Computed values

FeMn in Pm-3m by r2SCAN+SOC (remark: doubtful) -> DOS within ~0.2 eV of EF 1.668 states/eV per atom, largest single-site spin moment (m_max) 2.702 μB, maximum magnitude of the site-projected orbital moment 0.036 μB